{"formula": "Ti2CrRh", "sg": "P4/mmm", "case": "neutral V_Cr, 32-atom cell", "xc": "r2SCAN-L", "average DOS within approximately ±0.4 eV of the Fermi level [states/eV per atom]": 0.936}
{"formula": "Cs2Bi2O5", "sg": "P1", "xc": "HSE", "computed width of the largest electronic gap close to E_F [eV]": 3.387, "computed E_LUMO − E_HOMO [eV]": 3.387}
{"formula": "Ag2HgSiSe2Te2", "sg": "Aem2", "xc": "r²SCAN", "mean atomic volume [Å³/atom]": 28.8}
{"formula": "Ta5W4Cu", "sg": "P4/mmm", "xc": "GGA-PBEsol", "K_0 [GPa]": 244}
{"formula": "FrMnBr3", "sg": "P6_3/mmc", "case": "(10-10) facet, 13.2 Å film", "xc": "GGA-PBEsol", "remark": "not the ground state", "net spin moment [μ_B/atom]": 1.00}
{"formula": "Sr2CoReO6", "sg": "P2_1/c", "case": "neutral V_Re, 40-atom cell", "xc": "GGA-PBEsol", "remark": "not the ground state; doubtful: the moment doesn't fit the electron count, so bands are partly filled on this k-mesh", "computed E_LUMO − E_HOMO [eV]": 0.000}
{"formula": "Cr3Mn3O8", "sg": "C2/m", "case": "neutral V_Mn (4-fold site), 28-atom cell", "xc": "r2SCAN+rVV10", "remark": "not the ground state", "total magnetic moment per cell [μB]": 39, "largest on-site spin moment [μB]": 4.167}
{"formula": "YPtPdIn", "sg": "F-43m", "case": "(110) surface, 11.8 Å film", "xc": "TM", "average DOS within approximately ±0.2 eV of the Fermi level [states/eV per atom]": 0.549}
{"formula": "Hf2Ti2SnS10", "sg": "C2/m", "xc": "HSE06+D3(BJ)", "computed band gap [eV]": 1.24}
{"formula": "MgTi2C", "sg": "R3m", "case": "(11-20) surface, 7.7 Å film", "xc": "DFT-LDA", "vacuum work function [eV]": 3.38}
{"formula": "SrPb2Te3", "sg": "C2/m", "xc": "GGA-PBEsol", "mean atomic volume [Å³/atom]": 34.4}
{"formula": "CaTcF6", "sg": "Fm-3m", "case": "neutral V_Tc, 32-atom cell", "xc": "r²SCAN", "remark": "doubtful: the average over energy may be far from the value at the Fermi level itself, and can even change the other way", "average DOS within approximately ±0.4 eV of the Fermi level [states/eV per atom]": 1.309}
{"formula": "InAl3PAs3", "sg": "P3m1", "case": "Se_P (next to 3 Al and 1 In), 1 in 6", "xc": "DFT-LDA", "remark": "doubtful: it includes the strain energy of another functional's geometry", "ΔE_sub [eV]": 0.51}
{"formula": "ScSCl", "sg": "Pmmn", "case": "atomically thin sheet, 2 layers", "xc": "rev-vdW-DF2", "cleaving energy [J m-2]": 0.23}
{"formula": "CrIr3", "sg": "Pm-3m", "xc": "OFR2", "remark": "doubtful: the average over energy may be far from the value at the Fermi level itself, and can even change the other way", "average DOS within approximately ±0.4 eV of the Fermi level [states/eV per atom]": 0.728, "spin polarization near the Fermi level [%]": 36.63}
{"formula": "LaCu2SnSb", "case": "(110) film, about 9 Å thick ({100} on the underlying tetragonal axes), with Zn for the outermost Cu", "xc": "GGA-PBEsol", "average nearest-neighbour interatomic distance [angstrom]": 2.692, "distance between the outermost atomic planes [angstrom]": 7.373, "distance from a substituted site to the nearest host atom in the film [angstrom]": 2.707}
{"formula": "Na2CdGeO4", "sg": "I-4", "case": "neutral Ge-on-Cd antisite, 40-atom cell", "xc": "HSE", "computed width of the largest electronic gap close to E_F [eV]": 2.590, "computed E_LUMO − E_HOMO [eV]": 2.590}
{"formula": "Y3N2", "sg": "R-3m", "case": "(11-20) facet, 5.2 Å film", "xc": "GGA-PBEsol", "vacuum work function [eV]": 2.74}
{"formula": "Sc6TeO12", "sg": "R-3", "case": "Ti_Sc, 1 in 12", "xc": "PBEsol+U", "total magnetic moment per cell [μB]": 0.998, "largest on-site spin moment [μB]": 0.212}
{"formula": "Ga6P4AsSb", "sg": "Pm", "case": "Te_As, 1 in 4", "xc": "DFT-LDA", "remark": "doubtful: it includes the strain energy of another functional's geometry", "ΔE_sub [eV]": 0.96}
{"formula": "Zr4C3P", "sg": "R-3m", "case": "(11-20) surface, 6.7 Å film", "xc": "HSE", "computed band gap [eV]": 0.00}
{"formula": "B2 CoSi", "case": "Mn_Si, 1 in 16", "xc": "GGA-PBEsol", "unit cell dimension a [angstrom]": 2.758, "mean distance between the dopant and its 8 nearest neighbours [angstrom]": 2.471, "change in cell volume per atom [%]": 0.596}
{"formula": "TiBi4", "sg": "P4/mcc", "case": "(101) facet, 8.9 Å film", "xc": "r²SCAN", "remark": "doubtful: the average over energy may be far from the value at the Fermi level itself, and can even change the other way", "average DOS within approximately ±0.2 eV of the Fermi level [states/eV per atom]": 0.522}
{"formula": "Y2Sc2CSb2", "sg": "I4/mmm", "xc": "GGA-PBEsol", "average DOS within approximately ±0.2 eV of the Fermi level [states/eV per atom]": 0.907, "G_H [GPa]": 48.31, "VRH-averaged elastic modulus E [GPa]": 122.2, "elastic stiffness coefficient c11 [GPa]": 175.6, "elastic stiffness coefficient c12 [GPa]": 43.00, "elastic stiffness coefficient c13 [GPa]": 41.57}